First-principles data

| Crystal | Symmetry | System | Functional | Result |
|---|---|---|---|---|
| 4H-silicon carbide | - | Hg incorporated on the Si sublattice, 4H polytype, charge 0, spin 1, on the hexagonal site of Si, about Cs symmetry, nucleus: C with 4 Si at 1.88 to 1.90 Å, 5.49 Å from the atom with the most spin, mean of 2 alike | HSE06 | isotropic ¹³C hyperfine coupling a 5.61 MHz; axial ¹³C hyperfine coupling b (A∥ = a + 2b) 4.01 MHz; net spin on the atom (in its Voronoi cell) 0.069 electrons; net s spin on the atom (in its PAW sphere) 0.003 electrons; net p spin on the atom (in its PAW sphere) 0.043 electrons |
| cubic diamond (carbon) | - | N–Be defect pair (N_{C}–Be_{C}), charge 0, spin 1/2, about Cs symmetry, nucleus: C with 4 C at 1.53 to 1.56 Å, 2.42 Å from the atom with the most spin, mean of 2 alike | HSE06 | isotropic ¹³C hyperfine coupling a 20.1 MHz; axial ¹³C hyperfine coupling b (A∥ = a + 2b) 5.35 MHz; net spin on the atom (in its Voronoi cell) 0.038 electrons; net s spin on the atom (in its PAW sphere) 0.004 electrons; net p spin on the atom (in its PAW sphere) 0.027 electrons |
| BN | F-43m | C on B's site next to O on N's site, charge +1, spin 1/2, about C3v symmetry, nucleus: C with 3 N at 1.44 Å, part of the defect and with the most spin | HSE06 | isotropic ¹³C hyperfine coupling a 207 MHz; axial ¹³C hyperfine coupling b (A∥ = a + 2b) 86.4 MHz; net spin on the atom (in its Voronoi cell) 0.687 electrons; net s spin on the atom (in its PAW sphere) 0.044 electrons; net p spin on the atom (in its PAW sphere) 0.453 electrons |
| monoclinic zirconia | - | Y–C defect pair (Y_{Zr}–C_{O}), charge 0, spin 1/2, on the O site with 3 Zr at a mean 2.09 Å, about C1 symmetry, nucleus: C with 1 O at 1.44 Å, 2 Zr at 2.15 to 2.25 Å and 1 Y at 2.87 Å, part of the defect and with the most spin | PBEsol on HSE06 geometries | isotropic ¹³C hyperfine coupling a 54.4 MHz; axial ¹³C hyperfine coupling b (A∥ = a + 2b) 55.3 MHz; net spin on the atom (in its Voronoi cell) 0.633 electrons |
| AlN (aluminum nitride) | - | C–B defect pair (C_{N}–B_{Al}), charge +2, spin 1/2, about Cs symmetry, nucleus: C with 1 N at 1.53 Å, 1 B at 1.54 Å and 2 Al at 2.33 Å, part of the defect and with the most spin | PBEsol on HSE06 geometries | isotropic ¹³C hyperfine coupling a 52.7 MHz; axial ¹³C hyperfine coupling b (A∥ = a + 2b) 53.4 MHz; net spin on the atom (in its Voronoi cell) 0.568 electrons |
| alpha-Al2O3 | R-3c | C on Al's site next to Ge on Al's site, charge +1, spin 1/2, about C3 symmetry, nucleus: C with 3 O at 1.39 Å, part of the defect and with the most spin | PBEsol on HSE06 geometries | isotropic ¹³C hyperfine coupling a 328 MHz; axial ¹³C hyperfine coupling b (A∥ = a + 2b) 73.6 MHz; net spin on the atom (in its Voronoi cell) 0.626 electrons |